Task: estimate the PBEsol + Kubo-Greenwood result for antisite disorder in CoSi2 (space group Fm-3m) (long-range order parameter 0.74, where 1 is ordered and 0 random, begun with parallel moments, atoms at rest, averaged over directions) (remark: not checked against measurements; not fully relaxed).
Answer: residual resistivity of one spin channel alone (spin parallel to the starting moments) 270 μΩ cm and residual resistivity of one spin channel alone (spin antiparallel to the starting moments) 360 μΩ cm

Q: What does ωB97M-V/SMD//B3LYP-D4 with no outer waters give for [Ti(C2H8O7P2)(OH)2(H2O)2]²⁺ in aqueous solution (octahedral, singlet, ligand bound by 2 phosphoryl O, protonated at alcohol O and phosphoryl O ×4; ligand, in any protonation state: 1-hydroxyethane-1,1-diphosphonate)?
A: The HOMO energy is -11.119 eV, the LUMO energy (may be a diffuse state) is -0.450 eV, the continuum solvation energy is -847.9 kJ/mol and the dipole moment (about the center of mass) is 2.85 D.

Task: estimate the r²SCAN+rVV10 result for C at an interstitial site in γ-indium(II) selenide (space group R3m, no. 160) (remark: the spin is unsure; a lower state may be missing).
Answer: unpaired electrons (charge -1) 1, local moment on the C atom (charge +1, in its PAW sphere) 0.13 μB and local moment on the C atom (charge -1, in its PAW sphere) 0.07 μB

Task: estimate the DD-r²SCAN result for Ni at an interstitial site in m-hafnium dioxide (ground-state structure at each charge state q) (remark: not checked against measurements).
Answer: relaxation volume (charge 0) 5.0 Å³, slope of the formation energy with tensile biaxial strain in the (001) plane (charge 0) -116 meV/% and slope of the formation energy with tensile strain under uniaxial stress along [100] (charge 0) -17 meV/%

Q: What does PBE0-D3(BJ)/SMD//B3LYP-D4 give for wet etching of the Si-N bond of SiF2-NH in ring cluster SiF2NH(SiH2NH)3 (silicon nitride model) by water (extra explicit H2O: 3, medium: pure water, mechanism: associative) (remark: this method missed its lab check)?
A: The Gibbs energy of the reactant complex relative to the separated reactants (25 °C) is 18.9 kJ/mol, the Gibbs energy of the first transition state relative to the separated reactants (Si-O forms, 25 °C) is 41.4 kJ/mol, the Gibbs energy of the first intermediate relative to the separated reactants (adduct, 25 °C) is 26.0 kJ/mol, the Gibbs energy of the second transition state relative to the separated reactants (H transfer, 25 °C) is 34.8 kJ/mol, the Gibbs energy of the second intermediate relative to the separated reactants (adduct, 25 °C) is 21.2 kJ/mol and the Gibbs energy of the third transition state relative to the separated reactants (H transfer, 25 °C) is 25.9 kJ/mol.

Task: estimate the r²SCAN on HSE06 geometries result for F on O's site next to P on Si's site in HfSiO4 (space group I41/amd) (charge -1, spin 1/2, about C1 symmetry, nucleus: Hf with 8 O at 2.04 to 2.29 Å, 3.46 Å from the atom with the most spin) (remark: this charge is never the stable one; the isotropic part lacks core polarization).
Answer: isotropic ¹⁷⁷Hf hyperfine coupling a -5.67 MHz and axial ¹⁷⁷Hf hyperfine coupling b (A∥ = a + 2b) -0.19 MHz

Task: estimate the r²SCAN ΔSCF on r²SCAN+rVV10 geometries result for a surface Cl atom (bonded to Ge, and to Al of the adsorbate; 0.1 Å above the adsorbate-free surface's top heavy atom) beside reacted AlMe3 (split into C2H6AlCl (with Cl from the slab, on Cl) and CH3 (on Si)) on (2×1)-reconstructed Si0.5Ge0.5(100) with each dimer atom capped by a single Cl (adsorption density 0.82 nm⁻²) (remark: its lab check passed, but had no case like this; one random arrangement of the alloy; other products may be lower).
Answer: core-level Cl 2p3/2 binding energy (from the vacuum level of the adsorbate-free surface, calibrated to one measured line) 204.93 eV

Task: estimate the r²SCAN+rVV10 result for the band of the bend of OH bonded to Si (mixed with the Si-O stretch of OH bonded to Si; 2 modes per cell) at the reacting site before the step O-SiMe3* + GaMe3 → O-GaMe2* + SiMe4 (earlier: SiMe3(NMe2) binds at O-H and loses NMe2 as HNMe2) on Q³ α-cristobalite SiO2(101) surface (4.9 SiOH nm⁻²) (1.6 nm² per periodic cell) (remark: such values missed their lab check in r2SCAN+rVV10).
Answer: harmonic wavenumber of the band's lowest mode 889 cm-1, harmonic wavenumber of the band's highest mode 902 cm-1, harmonic wavenumber (as seen by a field normal to the surface) 902 cm-1 and harmonic wavenumber (as seen by a field parallel to the surface) 897 cm-1

Q: What does r²SCAN on r²SCAN+rVV10 geometries give for the reaction Si-N + HBr → Si-Br + H-N of one molecule with one Si-N bond in amorphous SiBCN network in which 8% of the atoms are hydrogen (simulation cell Si28B24N54C8H10) (3 typical bonds, averaged) (remark: the same calculation in r2SCAN+rVV10 missed its lab check on reaction energies; the glass is a bond-switching model; this glass's gap and easiest reactions may be those of defects; many such bonds gave no path; at some sites the attacked bond doesn't fully break)?
A: The reaction energy (from the free gas and the empty glass, negative if favourable) is 4.07 eV.

Q: What does HSE give for O vacancy with added N near the amorphous SiO2/amorphous InGaZnO4 interface (z = 5.6 Å into amorphous SiO2, with z = 0 at interface 1) (remark: one site in one model; this method missed its lab check)?
A: The isotropic N-14 hyperfine coupling of the atom with the most spin (charge state +3) is 46.7 MHz.

Task: estimate the r²SCAN+rVV10 result for a top Al atom (originally bonded to 5 F) carrying 1 dmae (the surface has 1 F fewer; dmae = 2-dimethylaminoethoxide) on alpha-AlF3 (01-12), 5-fold coordinated site (1.92 nm² slab cell).
Answer: Bader charge of the Al atom 2.63 e, total Bader charge of the ligands -0.78 e, outward displacement of the Al atom 0.45 Å, length of the Al atom's shortest bond to the surface 1.79 Å and number of the Al atom's remaining bonds to the surface 4

Q: What does RPBE on rescaled rev-vdW-DF2 geometries give for outward migration of Cl at the Si-terminated (021) surface of C49-TiSi2 (axes a < c < b, 1.2 Cl atoms/nm², from its most stable site 2.37 to 4.73 Å deep to that up to 2.37 Å deep) (remark: not checked against measurements; the real surface would probably be partly covered by its own adatoms; metastable, as a structure with a displaced host atom lies over 1 eV lower; the saddle leads to a state with a displaced host atom; not the effective barrier, as the route passes a lower minimum that would trap the atom)?
A: The energy of the saddle point relative to the starting site (without zero-point energy) is 0.69 eV.